Calculated properties

(102)-oriented tantalum pentoxide surface (Pmma), terminated by half a plane of TaO over O, from the bulk band edges
functional: r²SCAN
valence band maximum below the vacuum level: 6.2 eV

ordered MgTe0.25Se0.5S0.25 (P-4m2), vacancy on the S sublattice (V_S), at the defect's most favorable μ limit
functional: r²SCAN+rVV10 with HSE06 band edges
defect formation energy at mid-gap: 1.43 eV